With HISS, we obtain for O vacancy near the amorphous Al₂O₃/amorphous SiO₂ interface (d = 3.7 Å from interface 1 into a-Al₂O₃, local coordination 3 × Al) (remark: one site in one model; shallow levels aren't counted; includes a wider rearrangement of the stack; a lower structure may be missing) an energetically favored charge state with the Fermi level at the top of the valence band of amorphous Al₂O₃ of 2 e and a q at E_F = E_CBM of amorphous Al₂O₃ of 0.00 e.